- rock-salt LiF (100)/cubic RuS2 (100) stack: r2SCAN+rVV10 ideal work of separation (W_sep) 0.319 J/m^2, shortest interfacial contact distance 2.77 Å, interfacial dipole -0.152 eV
- body-centered tetragonal In (001)/orthorhombic CaSc2O4 (001) stack, lattice match 2: r2SCAN+rVV10 (remark: this method failed a lab check: work of separation) ideal work of separation (W_sep) 0.784 J/m^2
- tetragonal WSi2 (101)/cubic LuPd (111) stack: r2SCAN+rVV10 ideal work of separation (W_sep) 2.99 J/m^2, shortest interfacial contact distance 2.45 Å, contact potential difference (CPD) 1.27 eV
- cubic TiRu (110)/cubic CdS (110) stack: r2SCAN+rVV10 with HSE06 band edges (remark: this method failed a lab check: a barrier's change between two metals on one substrate) Schottky barrier to the conduction band -0.204 eV, Schottky barrier to the valence band 2.31 eV
- trigonal CaMg2Sb2 (0001)/cubic Si (111) stack, lattice match 2: r2SCAN+rVV10 shortest interfacial contact distance 2.66 Å
- P63/mmc Li3P(0001) on Pmn21 Cu2CdGeS4(010): r2SCAN+rVV10 with HSE06 band edges valence-band edge of Li3P above that of Cu2CdGeS4 0.486 eV, conduction-band edge of Li3P above that of Cu2CdGeS4 0.0738 eV
- tetragonal Ba2ZrO4 (001)/cubic PbS (100) stack: r2SCAN+rVV10 ideal work of separation (W_sep) 0.947 J/m^2, shortest interfacial contact distance 2.69 Å, interfacial dipole -2.26 eV
- ZnxMg1−xSe (x = 0.75)/Ge1−xSnx (x = 0.125) on GaAs(110): HSE06+SOC (remark: this method failed a lab check: barrier for electrons) conduction-band edge of Ge0.875Sn0.125 above that of Zn0.75Mg0.25Se -0.304 eV
- orthorhombic PbBi2S4 (001)/cubic Ge (100) stack: r2SCAN+rVV10 shortest interfacial contact distance 2.32 Å, interfacial dipole -0.0186 eV
- cubic Zr3GaC (Pm-3m, no. 221): DFT (r2SCAN) mass density 6.48 g/cc, cohesive energy E_c 6.13 eV atom⁻¹, electronic density of states at the Fermi level N(E_F) 0.421 per eV per atom
- orthorhombic KAs (001)/cubic BP (110) heterojunction: r2SCAN+rVV10 with HSE06 band edges valence-band edge of KAs above that of BP 1.09 eV, conduction-band edge of KAs above that of BP 0.482 eV
- rhombohedral Ni3Se2 (10-11)/tetragonal AgLaOS (102) stack: r2SCAN+rVV10 shortest interfacial contact distance 1.96 Å, interfacial dipole 0.647 eV
- Fd-3m La2Zr2O7(110) on R-3c PrAlO3(10-14): r2SCAN+rVV10 ideal work of separation (W_sep) 0.866 J/m^2, shortest interfacial contact distance 2.07 Å, interfacial dipole -0.718 eV
- cubic YMg (100)/tetragonal GeO2 (100) stack: r2SCAN+rVV10 shortest interfacial contact distance 2.13 Å, interfacial dipole -2.39 eV
- AlB2-type YbSi2 (10-11)/orthorhombic BaTiO3 (010) stack: r2SCAN+rVV10 shortest interfacial contact distance 2.15 Å, interfacial dipole 0.528 eV
- a-Ti0.8Mg0.2O1.8 gate dielectric on 4H-SiC: r2SCAN with hybrid band edges (remark: a learned potential made the glass) valence band discontinuity (barrier for holes) 2.17 eV
- monolayer WSSe (Se side down) on PdBi2: r2SCAN+rVV10 ideal work of separation (unrelaxed) 0.331 J/m^2, vertical separation d_z at the interface 3.62 Å, WF of the contact 3.81 eV, vacuum level (VL) shift due to the added sheet 0.861 eV
- fcc Pt (110)/orthorhombic Pb3O4 (100) stack: r2SCAN+rVV10 (remark: this method failed a lab check: work of separation) ideal work of separation (W_sep) 1.47 J/m^2
- 1T-PtTe2 (0001)/orthorhombic Bi2O2S (021) stack: r2SCAN+rVV10 (remark: this method failed a lab check: work of separation) ideal work of separation (W_sep) 0.318 J/m^2
- monoclinic ZrS3 (001)/cubic InP (110) heterojunction: r2SCAN+rVV10 with HSE06 band edges valence-band edge of ZrS3 above that of InP -1.10 eV, conduction-band edge of ZrS3 above that of InP -0.514 eV
- orthorhombic BaPd (010)/SiC (110) [F-43m] stack: r2SCAN+rVV10 (remark: this method failed a lab check: work of separation) ideal work of separation (W_sep) 1.53 J/m^2
- tetragonal Ba2PbO4 (001)/trigonal Ge2Sb2Te5 (0001) stack: r2SCAN+rVV10 ideal work of separation (W_sep) 0.374 J/m^2, shortest interfacial contact distance 2.06 Å, interfacial dipole -1.67 eV
- P63mc PbI2(0001) [4H polytype] on P42/mnm MgF2(101), fit 2: r2SCAN+rVV10 with HSE06 band edges valence-band edge of PbI2 above that of MgF2 3.94 eV, conduction-band edge of PbI2 above that of MgF2 -3.49 eV
- Ir (111) deposited on rock salt-type TiN (110): r2SCAN+rVV10 separation work 4.13 J/m^2, metal–substrate work of adhesion W_a (not exceeding 2σ_metal) 4.13 J/m^2, wetting angle θ 65.2 °, film–substrate separation 2.09 Å
- a-SiO2 with a CrNb metal gate: r2SCAN with HSE06 band edges (remark: a learned potential made the glass; doubtful) Schottky barrier to the valence band 5.18 eV
- TiAl (101) deposited on Al2O3 (100) (β-gallia type): r2SCAN+rVV10 (remark: this method failed a lab check: a work of adhesion's change between two substrates) separation work 0.820 J/m^2, metal–substrate work of adhesion W_a (not exceeding 2σ_metal) 0.825 J/m^2, wetting angle θ 127 °
- trirutile MgSb2O6 (100)/tetragonal BaTiO3 (100) heterojunction: r2SCAN+rVV10 with HSE06 band edges valence-band edge of MgSb2O6 above that of BaTiO3 -1.82 eV, conduction-band edge of MgSb2O6 above that of BaTiO3 -1.84 eV
- P-6m2 GaSe(0001) on Pnma MoO3(100): r2SCAN+rVV10 ideal work of separation (W_sep) 0.179 J/m^2, shortest interfacial contact distance 3.17 Å, interfacial dipole -1.25 eV
- tetragonal SmSF (001)/cubic SnTe (100) heterojunction: r2SCAN+rVV10 with HSE06 band edges (remark: 4f levels left out) valence-band edge of SmSF above that of SnTe -2.59 eV, conduction-band edge of SmSF above that of SnTe -0.806 eV
- fcc Al (111)/hexagonal MgTe (11-20) stack: r2SCAN+rVV10 (remark: this method failed a lab check: work of separation) ideal work of separation (W_sep) 0.419 J/m^2
- Ni (111) deposited on TiO2 (110) (brookite type): r2SCAN+rVV10 (remark: this method failed a lab check: a work of adhesion's change between two substrates) separation work 1.13 J/m^2, metal–substrate work of adhesion W_a (not exceeding 2σ_metal) 1.13 J/m^2, wetting angle θ 123 ° [expt.: Ni on TiO2: work of adhesion = 1.76 J/m² (liquid metal, sessile drop)]
- orthorhombic YSi (001)/orthorhombic Ca3VN3 (001) stack: r2SCAN+rVV10 with HSE06 band edges (remark: this method failed a lab check: a barrier's change between two metals on one substrate) Schottky barrier to the conduction band 0.405 eV, Schottky barrier to the valence band 1.50 eV